DFT results

* bond scission of adsorbed CH3OH that gives CH3O* and H* on iridium (111): rev-vdW-DF2 breaking O-H bond distance at the TS 1.46 Å, modulus of the imaginary harmonic frequency of the transition structure on a rigid slab 931 1/cm, total net Bader charge of the adsorbed species in the TS geometry -0.17 e, ZPE correction to Ea,fwd -0.21 eV
* the reaction H2O* + Cl* → HCl* + OH* on Si-terminated C54-TiSi2(111): rev-vdW-DF2 breaking O-H bond distance at the TS 1.48 Å, H-Cl bond length in the transition state (forming bond) 1.42 Å, modulus of the imaginary harmonic frequency of the transition structure on a rigid slab 97 1/cm, total net Bader charge of the adsorbed species in the TS geometry -0.81 e, ZPE correction to Ea,fwd -0.11 eV
* dissociation of adsorbed OH into adsorbed H and O on Si-terminated Mo5Si3(110): rev-vdW-DF2 breaking O-H bond distance at the TS 1.36 Å, modulus of the imaginary harmonic frequency of the transition structure on a rigid slab 1313 1/cm, total net Bader charge of the adsorbed species in the TS geometry -1.03 e, ZPE correction to Ea,fwd -0.17 eV
* elementary step CH3CH(CH3)OH* → CH3CH(CH3)O* + H* on CO-covered Rh(111) with 9.9 preadsorbed CO per nm², simulation cell of 1.01 nm² in the surface plane: rev-vdW-DF2 breaking O-H bond distance at the TS 1.84 Å, modulus of the imaginary harmonic frequency of the transition structure on a rigid slab 122 1/cm, total net Bader charge of the adsorbed species in the TS geometry -0.14 e, ZPE correction to Ea,fwd -0.15 eV
* the reaction Me-amd* + CH3OH* → HMe-amd* + CH3O* on Ni(111), HMe-amd: N,N'-dimethylacetamidine, Me-amd: N,N'-dimethylacetamidinate: rev-vdW-DF2 breaking O-H bond distance at the TS 1.25 Å, N-H bond length in the transition state (forming bond) 1.26 Å, modulus of the imaginary harmonic frequency of the transition structure on a rigid slab 923 1/cm, total net Bader charge of the adsorbed species in the TS geometry -0.73 e, ZPE correction to Ea,fwd -0.14 eV
* dissociation of adsorbed COOH into adsorbed CO2 and H on the Al/Rh-terminated RhAl(110) surface: rev-vdW-DF2 breaking O-H bond distance at the TS 1.45 Å, modulus of the imaginary harmonic frequency of the transition structure on a rigid slab 1224 1/cm, total net Bader charge of the adsorbed species in the TS geometry -0.87 e, ZPE correction to Ea,fwd -0.23 eV
* the reaction CH3OH* → CH3O* + H* on Ru(0001) precovered with 1.3 (EtCp) per nm², 1.59 nm² cell: rev-vdW-DF2 breaking O-H bond distance at the TS 1.41 Å, modulus of the imaginary harmonic frequency of the transition structure on a rigid slab 1115 1/cm, total net Bader charge of the adsorbed species in the TS geometry -0.39 e, ZPE correction to Ea,fwd -0.23 eV
* the reaction CH3OH* → CH3O* + H* on Si-terminated MnP-type RhSi(011) (axes b < a < c): rev-vdW-DF2 breaking O-H bond distance at the TS 1.27 Å, modulus of the imaginary harmonic frequency of the transition structure on a rigid slab 1151 1/cm, total net Bader charge of the adsorbed species in the TS geometry -0.36 e, ZPE correction to Ea,fwd -0.17 eV